Computed values

formula	symmetry	system	theory	calculated band gap [eV]
Cu4IrNiAl6	P4mm	on the lattice of Ru4IrNiAl6	HISS	0.0